Simulation summary

Within r2SCAN+U+rVV10, MnZrF$_{6}$·5H$_{2}$O (space group #5) is found to have an electrons per atom (filled shells, Mn 3d) of 5.1, a band centre from the valence band top (filled shells, Mn 3d) of -1.62 eV, an electrons per atom (filled shells, Zr 4d) of 1.5, a band centre from the valence band top (filled shells, Zr 4d) of -5.35 eV, an electrons per atom (filled shells, O 2p) of 5.1 and a band centre from the valence band top (filled shells, O 2p) of -4.90 eV.
Within r²SCAN, LaScZn$_{3}$ (space group #63) is found to have an electrons per atom (filled shells, Zn 3d) of 9.9 and a band centre from the Fermi level (filled shells, Zn 3d) of -7.31 eV.
Within r²SCAN, Ba$_{2}$YBiO$_{6}$ (space group #12) is found to have an electrons per atom (filled shells, Bi 6p) of 1.1, a band centre from the valence band top (filled shells, Bi 6p) of -3.49 eV, an electrons per atom (filled shells, O 2p) of 5.1 and a band centre from the valence band top (filled shells, O 2p) of -1.33 eV.
Within r2SCAN+U, Fe$_{7}$(HPO$_{4}$)$_{4}$(PO$_{4}$)$_{2}$ (space group #2) is found to have an electrons per atom (filled shells, Fe 3d) of 6.2, a band centre from the valence band top (filled shells, Fe 3d) of -3.53 eV, an electrons per atom (filled shells, H 1s) of 0.4, a band centre from the valence band top (filled shells, H 1s) of -9.80 eV, an electrons per atom (filled shells, P 3p) of 1.1 and a band centre from the valence band top (filled shells, P 3p) of -7.25 eV.
SrAu$_{2}$In$_{2}$ (space group #62) was studied in r²SCAN, where its electrons per atom (filled shells, Au 5d) equals 9.7, its band centre from the Fermi level (filled shells, Au 5d) equals -4.82 eV, its electrons per atom (filled shells, In 5s) equals 1.4, its band centre from the Fermi level (filled shells, In 5s) equals -5.56 eV, its electrons per atom (filled shells, In 5p) equals 2.4 and its band centre from the Fermi level (filled shells, In 5p) equals -2.88 eV.
Zr2NbMoC4 (space group R3m) was studied in r²SCAN, where its electrons per atom (filled shells, Zr 4d) equals 2.8, its electrons per atom (filled shells, Nb 4d) equals 3.8, its electrons per atom (filled shells, Mo 4d) equals 4.8, its electrons per atom (filled shells, C 2p) equals 3.3 and its band centre from the Fermi level (filled shells, C 2p) equals -3.82 eV.
Na6U2Mo4O21 (space group P-1) was studied in r²SCAN, where its electrons per atom (filled shells, O 2p) equals 4.7 and its band centre from the valence band top (filled shells, O 2p) equals -2.13 eV.
Ba2FeMoO6 (space group Immm) was studied in r2SCAN+U, where its electrons per atom (filled shells, Ba 5p) equals 5.9, its band centre from the valence band top (filled shells, Ba 5p) equals -12.06 eV, its electrons per atom (filled shells, Fe 3d) equals 6.1, its band centre from the valence band top (filled shells, Fe 3d) equals -3.88 eV, its electrons per atom (filled shells, Mo 4d) equals 3.3 and its band centre from the valence band top (filled shells, Mo 4d) equals -5.64 eV.